Computed values

ZrTiSe2Te2 (P2/m) | HSE06+D3(BJ) | compression modulus 38 GPa
Pt2CdGa (P4/mmm, no. 123) | HSE06 hybrid DFT | compression modulus 166 GPa